Relaxed structures from a DFT study of interstitial O near the interface of amorphous HfO2 on amorphous InGaZnO4

They can include metastable forms and reference structures, such as a clean host or a free molecule. Learned potentials proposed many of the starting structures, and made any amorphous part.

A periodic cell (Ga20Hf40In20O161Zn20, charge +1, net moment 1 μB), relaxed in r2SCAN:
261
Lattice="11 0 0 0 11 0 0 0 26.3517" pbc="T T T"
O 7.833 1.135 0.111
O 6.06 8.433 0.098
In 1.764 9.336 0.18
O 4.354 5.802 0.439
O 5.03 0.145 0.515
Ga 0.873 4.367 0.666
O 3.476 8.373 0.782
Zn 5.163 2.058 0.941
In 9.568 2.19 0.865
O 10.387 5.65 0.908
O 0.171 8.039 1.109
O 7.579 9.826 1.507
O 7.194 5.45 1.633
Zn 6.965 7.485 1.571
In 5.033 9.598 1.844
In 9.675 9.593 1.818
O 0.65 2.862 1.942
O 1.832 5.369 1.932
O 0.956 10.248 1.926
In 1.789 1.107 1.959
Zn 7.345 0.707 2.067
O 3.571 2.118 2.211
Ga 8.977 5.538 2.231
In 3.615 6.641 2.244
O 8.758 7.501 2.311
Ga 0.592 6.735 2.391
O 6.361 2.431 2.541
O 9.339 0.777 2.576
O 9.136 3.646 2.617
O 5.372 7.763 2.824
Zn 2.916 3.817 2.874
Zn 6.199 4.336 2.862
O 1.909 7.75 3.15
O 5.947 10.957 3.325
O 4.481 4.905 3.39
O 3.33 10.117 3.455
O 10.394 5.933 3.609
Zn 4.833 1.619 3.7
Ga 1.336 9.437 3.687
In 0.049 3.874 3.766
O 10.337 9.3 3.892
Zn 8.193 2.566 4.005
O 1.199 0.62 4.103
O 1.908 4.055 4.523
O 7.615 6.008 4.513
In 9.065 7.613 4.517
O 3.717 10.822 4.509
In 10.153 0.411 4.596
In 5.714 7.199 4.818
Ga 6.794 10.412 4.835
O 3.612 6.705 4.993
O 7.25 8.684 4.994
O 8.147 0.7 5.213
O 10.135 2.656 5.166
O 6.863 3.305 5.152
O 3.956 2.393 5.285
O 1.813 9.236 5.522
In 3.651 4.619 5.556
Ga 7.281 4.886 5.943
In 1.969 0.512 6.057
Ga 2.906 7.88 6.168
O 5.927 0.14 6.306
Zn 5.482 2.287 6.281
O 5.629 5.607 6.349
O 9.884 7.494 6.458
O 10.893 10.765 6.485
O 4.694 8.446 6.665
Zn 0.319 8.766 6.838
Ga 10.652 3.044 6.922
Ga 7.765 0.964 7.091
O 0.085 4.752 7.416
O 8.35 4.908 7.441
Ga 4.87 10.117 7.428
O 1.043 1.917 7.54
O 1.81 7.391 7.537
O 3.281 4.451 7.618
Ga 9.786 6.089 7.603
O 3.126 10.717 7.638
O 6.529 2.2 7.81
O 9.218 2.163 7.757
Zn 5.507 6.967 7.75
Zn 1.753 5.554 8.144
O 8.462 10.574 8.062
In 10.397 0.397 8.454
O 7.163 7.277 8.682
O 0.574 9.536 8.814
In 7.836 3.458 8.971
O 5.729 10.385 9.003
Zn 2.057 2.266 9.124
Ga 2.371 9.975 9.219
Ga 4.213 4.502 9.286
O 4.502 6.412 9.28
O 10.257 6.682 9.335
In 7.543 9.188 9.269
Zn 5.531 1.343 9.482
O 3.966 2.637 9.555
O 6.111 4.456 10.027
O 3.635 8.883 9.964
O 2.399 5.369 10.141
Ga 10.892 8.342 10.082
O 2.153 0.45 10.236
O 7.194 1.943 10.328
O 10.107 0.933 10.412
Ga 3.139 7.12 10.537
O 9.066 3.96 10.593
In 6.329 6.577 10.558
O 9.264 9.044 10.607
Ga 9.646 5.693 10.792
O 1.371 2.731 10.922
O 1.39 7.905 11.069
O 6.47 8.763 11.095
Ga 4.887 9.803 11.108
O 5.056 0.623 11.317
In 8.343 0.627 11.389
Zn 0.671 0.612 11.556
In 3.393 1.813 11.559
O 8.185 6.426 11.616
Zn 6.74 3.305 11.733
Ga 1.707 4.378 11.651
O 0.009 5.21 11.918
O 4.54 6.73 11.883
O 3.505 3.885 12.153
In 9.857 3.224 12.467
In 8.574 8.429 12.559
O 0.289 9.95 12.556
O 4.177 9.366 12.772
O 7.935 2.151 12.912
Ga 4.459 5.209 12.888
Ga 1.058 8.323 12.96
O 8.091 10.482 13.047
O 10.78 1.548 13.191
O 6.188 4.515 13.154
O 2.635 0.99 13.308
O 2.009 6.687 13.447
O 10.389 7.479 13.356
Zn 5.49 8.213 13.464
O 1.177 3.902 13.585
Zn 7.755 5.779 13.713
O 7.196 7.605 13.836
O 9.382 4.601 13.991
Zn 10.274 10.708 13.951
Hf 0.225 5.718 14.124
Zn 3.271 10.304 14.15
Hf 1.44 2.106 14.458
Hf 7.434 0.967 14.638
O 4.254 5.508 14.716
O 1.838 8.847 14.743
O 5.663 2.255 15.071
Hf 2.985 7.126 15.264
O 4.705 8.206 15.312
Hf 5.668 4.233 15.4
O 8.982 10.883 15.402
O 0.678 0.314 15.516
O 8.442 2.36 15.725
O 7.339 5.203 15.687
O 6.093 10.829 15.725
O 2.889 2.611 15.834
O 1.646 5.643 15.83
O 0.107 2.799 15.923
O 10.197 6.018 15.909
O 3.356 10.722 16.051
Hf 9.186 4.272 16.198
Hf 4.524 1.257 16.513
Hf 10.018 1.165 16.575
Hf 1.306 9.73 16.705
Hf 5.834 9.037 16.755
O 7.515 8.056 16.915
O 2.4 7.848 17.134
O 10.802 8.262 17.13
O 5.375 4.287 17.337
Hf 0.595 6.412 17.438
Hf 1.762 3.355 17.46
O 10.879 4.339 17.65
O 10.475 10.604 17.83
O 5.086 7.404 17.905
O 5.847 1.475 18.033
O 8.305 4.62 17.972
Hf 6.739 6.105 18.136
Hf 9.034 8.761 18.124
O 9.328 1.995 18.294
O 3.464 2.281 18.255
O 2.25 10.259 18.344
O 5.098 9.923 18.51
O 1.024 1.972 18.636
O 2.11 5.141 18.552
O 7.956 10.408 18.563
Hf 3.549 8.497 18.993
Hf 5.202 3.219 19.14
O 8.11 7.187 19.184
Hf 9.818 3.799 19.303
O 10.587 6.124 19.32
Hf 9.653 0.439 19.629
Hf 6.298 0.253 19.73
Hf 2.552 0.845 19.659
O 5.842 5.29 19.702
O 1.667 7.77 19.678
O 9.969 8.899 19.983
O 6.829 2.514 20.156
O 4.55 1.279 20.368
Hf 1.381 5.762 20.363
O 0.496 0.169 20.605
O 8.646 4.803 20.568
O 2.986 9.925 20.605
O 9.687 2.213 20.746
O 0.432 4.028 20.718
O 4.263 7.599 20.653
O 4.152 3.839 20.788
O 8.094 0.189 20.919
Hf 9.252 6.737 20.896
Hf 0.805 9.121 21.004
O 2.265 1.984 21.374
O 5.967 9.933 21.433
Hf 4.665 5.727 21.575
Hf 7.502 3.565 21.709
O 0.159 7.038 21.747
Hf 0.374 2.237 21.847
O 7.869 7.851 21.847
O 2.544 5.943 21.984
Hf 4.166 9.234 22.24
Hf 4.109 2.335 22.309
O 6.499 5.23 22.292
Hf 7.879 9.796 22.375
O 2.063 8.705 22.594
O 10.024 9.574 22.581
O 4.036 0.22 22.842
O 6.145 2.432 22.886
O 8.948 5.708 22.886
O 5.069 7.431 23.107
O 8.702 2.911 23.208
O 4.138 4.298 23.212
Hf 1.52 6.977 23.429
O 0.592 0.826 23.456
O 0.404 3.407 23.493
Hf 7.224 6.762 23.555
O 8.48 0.163 24.044
O 7.245 8.804 24.113
O 3.232 2.115 24.274
Hf 9.704 4.422 24.277
Hf 10.385 10.44 24.356
O 6.082 0.347 24.639
Hf 7.305 2.016 24.552
O 0.085 6.039 24.602
O 3.868 9.28 24.56
O 2.931 6.369 24.712
Hf 4.076 0.255 24.873
O 5.857 5.87 24.877
O 0.593 8.66 24.872
Hf 1.201 2.075 24.993
Hf 3.995 4.409 25.17
O 8.441 6.429 25.295
Hf 4.555 7.452 25.343
O 8.243 3.635 25.553
O 5.556 3.131 25.747
Hf 10.136 7.3 25.845
Hf 7.281 10.052 25.771
O 10.774 0.828 25.943
O 10.74 3.389 25.887
O 9.296 9.304 25.915
O 2.274 3.689 26.006
O 2.33 0.429 26.112
Zn 6.879 4.865 26.175

A periodic cell (Ga20Hf40In20O161Zn20), relaxed in r2SCAN:
261
Lattice="11 0 0 0 11 0 0 0 26.3517" pbc="T T T"
O 7.853 1.036 0.061
O 6.048 8.387 0.076
In 1.726 9.313 0.211
O 4.376 5.69 0.416
O 5.169 0.062 0.466
Ga 0.862 4.333 0.71
O 3.43 8.257 0.668
In 9.505 2.159 0.883
O 10.379 5.587 0.897
Zn 5.241 2 0.992
O 0.248 7.947 1.111
O 7.609 9.759 1.53
Zn 7.004 7.511 1.553
O 7.183 5.424 1.676
In 4.814 9.56 1.837
In 9.689 9.572 1.839
O 0.734 10.297 1.82
In 1.878 1.039 1.907
O 0.752 2.839 1.972
O 1.852 5.35 1.985
Zn 7.253 0.56 2.115
O 3.664 2.133 2.2
In 3.637 6.579 2.178
Ga 8.987 5.503 2.253
O 8.814 7.456 2.267
O 6.618 2.397 2.362
Ga 0.668 6.76 2.47
O 9.248 0.837 2.637
O 9.215 3.646 2.64
O 5.363 7.714 2.722
O 3.166 10.438 2.848
Zn 2.95 3.76 2.883
Zn 6.194 4.196 2.867
O 1.994 7.812 3.171
O 5.835 10.831 3.431
O 4.517 4.863 3.453
O 10.479 5.92 3.64
Ga 1.543 9.613 3.562
Zn 4.221 0.915 3.729
In 0.098 3.82 3.78
Zn 8.13 2.425 3.851
O 10.385 9.296 3.896
O 1.181 0.654 4.087
O 7.732 5.947 4.454
In 9.178 7.599 4.498
In 10.145 0.374 4.601
O 1.992 3.941 4.58
In 5.824 7.155 4.661
Ga 6.723 10.286 4.934
O 6.781 3.274 5.035
O 3.666 6.722 5.005
O 7.392 8.614 4.971
O 8.122 0.65 5.226
O 10.162 2.659 5.205
O 3.754 1.734 5.41
O 4.807 9.011 5.449
O 1.935 9.446 5.441
In 3.658 4.733 5.548
Ga 7.328 4.818 5.85
Ga 2.896 7.995 5.978
In 1.979 0.667 6.068
Zn 5.442 2.201 6.076
O 5.707 5.637 6.264
O 6.009 0.151 6.433
O 9.941 7.541 6.468
O 10.918 10.8 6.511
Zn 0.37 8.851 6.783
Ga 10.63 3.094 6.939
O 4.7 8.556 6.902
Ga 7.737 1.024 7.081
O 0.099 4.801 7.427
O 8.358 4.938 7.382
O 1.833 7.472 7.383
O 0.997 1.969 7.608
O 3.313 4.505 7.581
Ga 9.792 6.133 7.587
Ga 4.83 10.33 7.567
O 6.467 2.32 7.722
Zn 5.644 6.88 7.71
O 3.079 10.801 7.716
O 9.188 2.214 7.771
Zn 1.78 5.654 8.056
O 8.438 10.655 8.111
In 10.385 0.446 8.457
O 7.215 7.315 8.701
O 0.571 9.575 8.838
In 7.805 3.519 8.925
O 5.722 10.493 9.131
Zn 2.019 2.308 9.17
O 4.523 6.492 9.223
Ga 4.202 4.572 9.276
O 10.256 6.716 9.332
In 7.549 9.239 9.28
Ga 2.342 10.03 9.269
Zn 5.508 1.484 9.495
O 3.926 2.714 9.576
O 6.092 4.523 10.01
O 3.639 8.953 9.98
O 2.419 5.434 10.094
Ga 10.886 8.37 10.079
O 2.146 0.502 10.303
O 7.191 2.017 10.297
O 10.097 0.973 10.427
Ga 3.157 7.186 10.515
O 9.032 4.01 10.584
In 6.325 6.638 10.566
O 9.265 9.07 10.616
Ga 9.629 5.735 10.783
O 1.333 2.804 10.947
O 1.396 7.942 11.064
O 6.47 8.808 11.096
Ga 4.913 9.906 11.1
O 5.063 0.735 11.367
In 8.315 0.687 11.374
Zn 0.647 0.628 11.58
In 3.373 1.882 11.596
Ga 1.701 4.461 11.628
O 8.178 6.47 11.624
Zn 6.766 3.371 11.721
O 0.007 5.268 11.903
O 4.532 6.775 11.858
O 3.473 3.96 12.159
In 9.884 3.258 12.438
In 8.579 8.475 12.565
O 0.265 9.962 12.563
O 4.209 9.443 12.768
O 7.937 2.199 12.898
Ga 4.453 5.27 12.887
Ga 1.054 8.344 12.961
O 8.042 10.526 13.023
O 6.176 4.564 13.137
O 10.767 1.569 13.197
O 2.616 1.027 13.328
O 2.009 6.71 13.441
O 10.384 7.51 13.369
Zn 5.51 8.299 13.477
O 1.141 3.93 13.586
Zn 7.755 5.815 13.714
O 7.2 7.647 13.84
O 9.38 4.626 13.975
Zn 10.277 10.732 13.965
Hf 0.214 5.746 14.132
Zn 3.271 10.341 14.154
Hf 1.414 2.143 14.471
Hf 7.412 0.988 14.619
O 4.254 5.545 14.717
O 1.841 8.876 14.735
O 5.644 2.276 15.051
Hf 2.982 7.158 15.267
O 4.699 8.246 15.311
Hf 5.66 4.253 15.392
O 8.96 10.896 15.383
O 0.66 0.332 15.518
O 8.416 2.371 15.723
O 7.335 5.217 15.671
O 6.083 10.848 15.719
O 2.868 2.643 15.84
O 1.636 5.677 15.823
O 0.071 2.808 15.928
O 10.186 6.03 15.914
O 3.341 10.757 16.056
Hf 9.182 4.279 16.191
Hf 4.517 1.284 16.514
Hf 9.988 1.169 16.576
Hf 1.295 9.75 16.713
Hf 5.833 9.055 16.77
O 7.508 8.06 16.916
O 2.394 7.87 17.134
O 10.797 8.272 17.126
O 5.368 4.275 17.323
Hf 0.591 6.425 17.447
Hf 1.757 3.364 17.481
O 10.877 4.35 17.65
O 10.47 10.614 17.819
O 5.08 7.411 17.893
O 5.84 1.473 18.031
O 8.298 4.622 17.955
Hf 6.737 6.115 18.137
Hf 9.03 8.762 18.131
O 9.317 1.989 18.303
O 3.459 2.286 18.259
O 2.242 10.272 18.346
O 5.093 9.922 18.521
O 2.106 5.154 18.55
O 7.946 10.409 18.552
O 1.015 1.986 18.65
Hf 3.534 8.502 19.004
Hf 5.208 3.219 19.145
O 8.107 7.188 19.187
Hf 9.817 3.787 19.302
O 10.576 6.133 19.315
Hf 9.655 0.426 19.642
Hf 6.297 0.252 19.744
Hf 2.546 0.847 19.676
O 5.828 5.295 19.684
O 1.65 7.775 19.679
O 9.966 8.94 19.968
O 6.83 2.503 20.159
O 4.545 1.271 20.367
Hf 1.375 5.771 20.373
O 8.621 4.781 20.538
O 0.5 0.173 20.605
O 4.253 7.593 20.647
O 2.982 9.925 20.609
O 0.417 4.035 20.716
O 9.675 2.21 20.765
O 4.151 3.83 20.779
O 8.094 0.172 20.919
Hf 9.247 6.692 20.906
Hf 0.782 9.126 21.034
O 2.258 1.997 21.378
O 5.971 9.921 21.438
Hf 4.666 5.716 21.579
Hf 7.526 3.533 21.733
O 0.15 7.022 21.747
O 7.887 7.822 21.846
Hf 0.368 2.239 21.87
O 2.541 5.933 21.982
Hf 4.167 9.22 22.246
Hf 4.113 2.329 22.312
O 6.506 5.2 22.272
Hf 7.887 9.772 22.385
O 2.066 8.684 22.597
O 10.059 9.551 22.558
O 4.012 0.217 22.833
O 6.148 2.411 22.87
O 8.952 5.645 22.863
O 5.08 7.384 23.085
O 4.143 4.282 23.199
O 8.695 2.897 23.262
O 0.594 0.809 23.445
O 0.392 3.396 23.516
Hf 1.514 6.959 23.451
Hf 7.245 6.718 23.556
O 8.499 0.113 24.007
O 7.264 8.755 24.108
O 3.249 2.117 24.287
Hf 9.676 4.417 24.351
Hf 10.381 10.412 24.367
O 3.938 9.257 24.506
O 6.102 0.294 24.562
Hf 7.294 1.982 24.577
O 0.082 6.015 24.608
O 2.937 6.328 24.694
Hf 4.106 0.234 24.86
O 5.884 5.823 24.867
O 0.593 8.62 24.875
Hf 1.183 2.055 24.998
Hf 3.991 4.328 25.166
O 8.477 6.33 25.269
Hf 4.57 7.404 25.302
O 8.228 3.586 25.623
O 5.556 3.043 25.722
Hf 7.249 10.015 25.787
O 10.77 0.802 25.91
O 10.729 3.335 25.919
Hf 10.145 7.262 25.884
O 9.293 9.245 25.915
O 2.247 3.679 26.002
O 2.365 0.384 26.103
Zn 6.851 4.832 26.229

A periodic cell (Ga20Hf40In20O161Zn20, charge -2), relaxed in r2SCAN:
261
Lattice="11 0 0 0 11 0 0 0 26.3517" pbc="T T T"
O 7.855 1.03 0.043
In 1.742 9.297 0.247
O 4.35 5.691 0.413
O 5.149 0.018 0.451
Ga 0.853 4.354 0.715
O 3.472 8.276 0.671
In 9.475 2.203 0.907
O 10.333 5.56 0.866
Zn 5.262 1.97 1.017
O 0.276 7.912 1.093
Zn 7.029 7.513 1.526
O 7.575 9.766 1.519
O 7.201 5.434 1.676
O 0.711 10.295 1.795
In 1.826 1.06 1.898
In 4.822 9.588 1.947
In 9.671 9.603 1.852
O 0.731 2.869 1.973
O 1.84 5.379 1.98
Zn 7.316 0.603 2.127
O 3.635 2.164 2.151
In 3.65 6.592 2.219
O 8.844 7.481 2.228
O 6.702 2.49 2.264
Ga 8.993 5.514 2.274
Ga 0.685 6.793 2.507
O 9.297 0.794 2.573
O 5.418 7.686 2.645
O 9.212 3.65 2.697
O 3.116 10.505 2.781
Zn 2.952 3.772 2.896
Zn 6.199 4.233 2.908
O 2.012 7.872 3.123
O 5.844 0.045 3.317
O 4.495 4.881 3.431
O 10.474 5.945 3.635
Ga 1.548 9.648 3.581
Zn 4.148 0.957 3.71
In 0.107 3.844 3.807
Zn 8.079 2.454 3.924
O 10.393 9.303 3.898
O 1.142 0.675 4.077
O 7.705 6.012 4.449
In 9.137 7.65 4.506
In 10.104 0.383 4.622
O 2.007 3.998 4.587
In 5.761 7.319 4.699
O 4.713 9.205 4.916
Ga 6.315 10.186 4.876
O 6.678 3.366 5.003
O 3.651 6.804 4.955
O 7.394 8.719 4.95
O 8.107 0.802 5.177
O 10.207 2.685 5.234
O 3.725 1.739 5.401
O 1.97 9.504 5.438
In 3.66 4.853 5.553
Ga 7.273 4.892 5.842
Ga 3.22 8.24 6
In 1.981 0.646 6.074
Zn 5.405 2.203 6.084
O 5.675 5.705 6.287
O 5.999 0.132 6.451
O 9.925 7.547 6.466
O 10.909 10.765 6.507
Zn 0.458 8.793 6.71
Ga 7.725 0.991 7.018
Ga 10.64 3.098 6.97
O 1.884 7.514 7.263
O 4.544 8.425 7.343
O 0.104 4.811 7.449
O 8.354 4.926 7.353
O 0.994 1.948 7.624
O 3.312 4.532 7.593
Ga 9.781 6.131 7.573
Ga 4.851 10.181 7.551
O 6.47 2.311 7.696
O 3.126 10.85 7.744
O 9.198 2.199 7.778
Zn 5.592 6.919 7.78
Zn 1.804 5.745 7.952
O 8.419 10.651 8.111
In 10.377 0.416 8.439
O 7.243 7.252 8.746
In 7.812 3.496 8.898
O 0.604 9.581 8.86
Zn 2.031 2.263 9.173
Ga 2.389 10.02 9.249
O 5.719 10.471 9.157
Ga 4.17 4.551 9.303
O 10.254 6.72 9.326
In 7.536 9.203 9.251
Zn 5.521 1.451 9.447
O 4.548 6.418 9.362
O 3.933 2.695 9.575
O 6.125 4.466 10.057
O 2.401 5.427 10.13
Ga 10.896 8.371 10.067
O 3.606 8.945 10.103
O 2.182 0.48 10.324
O 7.211 1.979 10.265
O 10.105 0.954 10.425
O 9.073 3.99 10.54
In 6.345 6.591 10.597
Ga 3.161 7.164 10.565
O 9.265 9.068 10.611
Ga 9.653 5.716 10.761
O 1.343 2.773 10.964
O 1.361 7.894 11.096
O 6.501 8.784 11.12
Ga 4.947 9.91 11.1
In 8.306 0.64 11.336
O 5.111 0.747 11.385
Zn 0.658 0.615 11.562
In 3.396 1.852 11.594
Ga 1.706 4.436 11.628
O 8.205 6.424 11.645
Zn 6.728 3.319 11.697
O 0 5.232 11.919
O 4.552 6.784 11.955
O 3.494 3.935 12.154
In 9.859 3.233 12.402
In 8.56 8.448 12.542
O 0.287 9.968 12.58
O 4.275 9.484 12.799
O 7.922 2.171 12.879
Ga 4.463 5.235 12.907
Ga 1.041 8.333 12.965
O 8.095 10.515 13.028
O 10.767 1.573 13.203
O 6.185 4.523 13.163
O 2.638 1.028 13.348
O 10.378 7.497 13.384
O 2.004 6.7 13.462
Zn 5.5 8.233 13.455
O 1.182 3.931 13.6
Zn 7.771 5.787 13.705
O 7.207 7.617 13.845
Zn 10.24 10.733 13.935
O 9.389 4.588 13.981
Hf 0.214 5.727 14.127
Zn 3.283 10.333 14.157
Hf 1.412 2.136 14.46
Hf 7.412 0.977 14.609
O 4.248 5.508 14.741
O 1.849 8.865 14.744
O 5.644 2.259 15.06
Hf 2.98 7.136 15.273
O 4.702 8.21 15.313
Hf 5.677 4.237 15.394
O 8.955 10.887 15.39
O 0.662 0.326 15.522
O 8.413 2.36 15.716
O 7.345 5.209 15.677
O 6.086 10.835 15.719
O 1.638 5.656 15.839
O 2.865 2.62 15.852
O 0.071 2.804 15.931
O 10.189 6.017 15.915
O 3.352 10.734 16.067
Hf 9.189 4.265 16.19
Hf 4.514 1.272 16.52
Hf 9.992 1.158 16.57
Hf 1.298 9.743 16.708
Hf 5.826 9.042 16.761
O 7.504 8.053 16.915
O 2.392 7.857 17.14
O 10.795 8.264 17.124
O 5.38 4.266 17.33
Hf 1.758 3.36 17.48
Hf 0.589 6.417 17.451
O 10.878 4.342 17.658
O 10.472 10.606 17.813
O 5.081 7.401 17.901
O 5.839 1.466 18.033
O 8.301 4.607 17.955
Hf 6.737 6.103 18.138
Hf 9.027 8.754 18.13
O 9.319 1.976 18.3
O 3.46 2.284 18.266
O 2.241 10.269 18.346
O 5.094 9.914 18.517
O 7.945 10.4 18.546
O 1.015 1.982 18.649
O 2.104 5.151 18.558
Hf 3.533 8.499 19.012
Hf 5.21 3.214 19.154
O 8.111 7.178 19.186
Hf 9.816 3.769 19.302
O 10.572 6.139 19.315
Hf 9.663 0.411 19.641
Hf 6.298 0.245 19.747
Hf 2.547 0.841 19.681
O 5.829 5.291 19.686
O 1.646 7.777 19.684
O 9.961 8.971 19.961
O 6.833 2.501 20.161
O 4.547 1.265 20.368
Hf 1.371 5.775 20.38
O 8.616 4.764 20.529
O 0.512 0.169 20.6
O 2.992 9.924 20.608
O 0.411 4.038 20.713
O 4.248 7.585 20.65
O 9.685 2.196 20.766
O 4.154 3.826 20.785
O 8.095 0.174 20.908
Hf 9.242 6.667 20.917
Hf 0.774 9.127 21.045
O 2.258 2 21.376
O 5.976 9.916 21.432
Hf 4.656 5.713 21.595
Hf 7.52 3.535 21.748
O 0.142 7.022 21.746
O 7.891 7.812 21.836
Hf 0.37 2.243 21.881
O 2.532 5.936 21.987
Hf 4.112 2.323 22.326
O 6.5 5.198 22.271
Hf 4.172 9.219 22.259
Hf 7.911 9.765 22.377
O 2.067 8.684 22.592
O 10.078 9.552 22.552
O 4.012 0.213 22.837
O 6.142 2.407 22.861
O 8.942 5.632 22.851
O 5.093 7.379 23.086
O 4.135 4.28 23.202
O 8.681 2.907 23.278
O 0.591 0.813 23.437
O 0.381 3.405 23.513
Hf 1.504 6.969 23.471
Hf 7.232 6.722 23.567
O 8.506 0.115 23.986
O 7.293 8.763 24.08
O 3.246 2.113 24.285
Hf 9.662 4.428 24.377
Hf 10.379 10.417 24.386
O 3.941 9.247 24.494
O 6.097 0.294 24.554
Hf 7.282 1.978 24.592
O 0.067 6.025 24.608
O 2.93 6.328 24.682
Hf 4.097 0.221 24.88
O 5.874 5.797 24.869
O 0.596 8.622 24.882
Hf 1.175 2.056 25.003
Hf 3.991 4.323 25.177
O 8.471 6.319 25.248
Hf 4.568 7.398 25.338
O 8.221 3.582 25.644
O 5.547 3.021 25.714
Hf 7.232 10.01 25.79
O 10.755 0.812 25.894
O 10.724 3.332 25.917
Hf 10.132 7.267 25.904
O 9.288 9.247 25.914
O 2.23 3.692 25.991
O 2.343 0.387 26.08
Zn 6.835 4.819 26.255
O 6.104 8.338 26.348
